First-principles data

SrCu3O4 in Cmmm, Sb substituting for Cu (site 1 of 2), 1 in 12 by SevenNet-l3i5 (machine-learned potential) -> energy of substitution -0.7 eV
Co4PdAl5 in P4/mmm, no. 123, (101) surface plane, thickness t = 8.3 Å by GGA-PBEsol -> net magnetization 0.2 μB/atom
Na2Ba6PN in P-3m1 by WC (remark: doubtful: it includes the strain energy of another functional's geometry) -> formation energy per atom -0.4 eV per atom
Au3O4 in P21/c, no. 14 by GGA-PBEsol -> formation energy per atom -0.1 eV per atom
Li2CaBr4 in C2/m, no. 12 by r²SCAN -> theoretical energy gap 5.4 eV
Mo4MnB2Si in Fmmm, no. 69, Re_Mo defect, substituted fraction x = 1/16 by HSEsol (remark: not the ground state) -> N(E) within ~0.4 eV of EF 0.390 states/eV per atom, spin polarization ratio near the Fermi energy 20.78 %, net spin magnetisation per cell 12.84 μB, maximum local spin moment 3.319 μB
Lu2NbVO8 in I-4m2, no. 119 by WC -> electron effective mass m* 1.28 m0
Rh4NiPt3Ge4 in P-43m, no. 215 by GGA-PBEsol -> mean atomic volume 15 Å³ per atom
V2AuS4 in Imm2, (110) surface, 9.2 Å film by PBEsol+DMFT -> largest long-lived d-shell local moment in the paramagnetic state 0.407 μB, maximum instantaneous local moment of a d shell 1.820 μB, quasiparticle mass enhancement 1.428
Na2SiTeO6 in R3, no. 146, F_O defect (4-fold site), substituted fraction x = 1/24 by HSE -> cell parameter a 5.014 angstrom, cell parameter along the c axis 15.92 angstrom, per-atom volume change ΔV/V0 1.683 %
Sc2In2GaN5 in C2/m, no. 12, (100) surface plane, thickness t = 4.6 Å by r²SCAN -> average nearest-neighbour interatomic distance 2.041 angstrom, height difference between the highest and lowest nuclei in the film 3.708 angstrom, separation of the closest pair of atoms 1.866 angstrom
BaCa2Ag3O6 in C2/m, no. 12 by r²SCAN -> mean atomic volume 15 Å³ per atom
ordered GaP0.5Sb0.5, (010)-oriented slab, film thickness ca. 7 Å, Miller–Bravais indices {11-20} in the hexagonal parent, B substitution at the outermost Ga positions by GGA-PBEsol -> E_vac − EF 5.1 eV
AlAsSiS in P3m1, no. 156 by HSE06+D3 -> cell parameter a 3.628 angstrom, cell parameter along the c axis 8.018 angstrom, calculated density 2.945 g/cm^3, average nearest-neighbour interatomic distance 2.338 angstrom, mean interlayer distance 8.018 angstrom
YAlGe2O7 in C2, no. 5, neutral O_i defect, supercell of 33 atoms by GW (G0W0@r2SCAN) -> theoretical largest eigenvalue gap in the neighborhood of the Fermi level 5.541 eV, theoretical HOMO-LUMO energy gap ΔEHL 5.541 eV
IrRhZn4Si2, (11-20) film, about 8 Å thick by GGA-PBEsol -> cell parameter a 6.980 angstrom, cell length b 8.182 angstrom, average nearest-neighbour interatomic distance 2.416 angstrom, vertical height h between the lowest and highest atoms 6.154 angstrom
β-BiI in C2/m, Cl substituting for I (site 2 of 2), 1 in 12 by r2SCAN+D3(BJ) -> cell parameter a 14.91 angstrom, cell length b 4.352 angstrom, cell parameter along the c axis 10.62 angstrom, average nearest-neighbor distance at the 2-coordinate dopant site 2.807 angstrom, per-atom volume change ΔV/V0 -1.318 %
WMn2 in Fd-3m, Fe substituting for Mn, 1 in 16 by HSE -> N(E) within ~0.4 eV of EF 0.773 states/eV per atom
VIrAl2 in Fm-3m, no. 225, (110) surface plane, thickness t = 6.4 Å by DFT-LDA -> γ_surf 2.2 J m⁻²
Ba2Sc2O5 in Cm, no. 8, N_O defect (4-fold site), substituted fraction x = 1/20 by r2SCAN+D3(BJ)-ATM -> net spin magnetisation per cell 1 μB, maximum local spin moment 0.694 μB
MgZn3STe3 in Pm, no. 6, Se_Te defect (next to 2 Mg and 2 Zn), substituted fraction x = 1/12 by mBEEF -> theoretical largest eigenvalue gap in the neighborhood of the Fermi level 1.267 eV, theoretical HOMO-LUMO energy gap ΔEHL 1.267 eV
InGa7P2As6 in Cm, no. 8, Bi_As defect (site 3 of 6), substituted fraction x = 1/12 by OFR2 (remark: doubtful: it includes the strain energy of another functional's geometry) -> energy of substitution 1.1 eV
Ti4RhAg in P4/mmm, no. 123, (110) surface plane, thickness t = 8.5 Å by vdW-DF3-opt2 -> N(E) within ~0.2 eV of EF 1.272 states/eV per atom
β-silver gallium oxide, (100) surface plane, thickness t = 5.5 Å by SCAN+rVV10 -> theoretical energy gap 0.9 eV [measured: bulk AgGaO2 (β, cristobalite structure, Pna21): band gap = 2.18 eV]